DFT (LDA) gives C16H22O8 (#2) (remark: doubtful: it includes the strain energy of another functional's geometry) a ΔE_f of -0.47 eV/atom.

DFT-HSE06 gives ordered BaMg0.75Zn0.25 (#123) ((001)-plane biaxial strain: +2.4%) an average DOS within approximately ±0.2 eV of the Fermi level of 0.793 states/eV per atom, a strain energy of 4.478 meV per atom and a ⟨σ_∥⟩ (tension positive) of 0.765 GPa.

DFT-PBEsol gives CaPtSe3 (#194) a ΔE_f of -0.69 eV/atom.

DFT-HSE06 gives CSi4 (#44) (remark: doubtful: the k-mesh, or the interpolation on it, may be too coarse) an average DOS within approximately ±0.2 eV of the Fermi level of 0.024 states/eV per atom.